First-principles data

| Crystal | Symmetry | Functional | Magnetic moment [μ_B/atom] |
|---|---|---|---|
| GaPtV | P-62m, #189 | HSE06 hybrid DFT | 0.71 |